When wurtzite-structure AlN containing 16.7 at.% magnesium and 8.33 at.% tantalum relative to total cations (no applied stress, one SQS realization with cell contents Al₃₆Mg₈Ta₄N₄₈) is calculated with HSE06 (remark: the same calculation in r2SCAN+rVV10 missed its lab check), the electromechanical coupling coefficient k_t² is 11.3 %.
We ran LDA on wurtzite-structure Al₀.₇₅Sc₀.₂₅N containing 8.33 at.% calcium and 8.33 at.% zirconium relative to total cations (no applied stress, one SQS realization with cell contents Al₂₈Sc₁₂Zr₄Ca₄N₄₈) (remark: the same calculation in r2SCAN+rVV10 missed its lab check) and found that its electromechanical coupling coefficient k_t² is 28.9 %.
When wurtzite-structure AlN containing 8.33 at.% calcium and 8.33 at.% zirconium relative to total cations ((0001) film, in-plane biaxial strain -1%, a single quasi-random Al₄₀Ca₄Zr₄N₄₈ configuration) is calculated with LDA (remark: the same calculation in r2SCAN+rVV10 missed its lab check), the electromechanical coupling coefficient k_t² is 8.4 %.
We ran PBEsol on wurtzite-structure AlN containing 16.7 at.% magnesium and 16.7 at.% titanium relative to total cations ((0001) film, in-plane biaxial strain +1%, a single quasi-random Al₃₂Mg₈Ti₈N₄₈ configuration) (remark: the same calculation in r2SCAN+rVV10 missed its lab check) and found that its electromechanical coupling coefficient k_t² is 18.8 %.